Compound & Space group & Theory & n(589 nm) nearly ⊥ ab & Real part of the refractive index for E ∥ b at 589 nm & 589 nm refractive index along an indicatrix axis inclined at 7° to a \\
\hline
monoclinic Cr$_2$MnNa$_3$S$_6$ & C2/m, monoclinic & r2SCAN shifted to the HSE06 gap & 2.48 & 3.02 & 3.21 \\